monoclinic HfTaPt10 [C2/m, #12]
functional: r2SCAN
shortest bond length from Pt to its first coordination sphere: 2.709 Å
largest Pt–ligand distance in the first coordination shell: 2.925 Å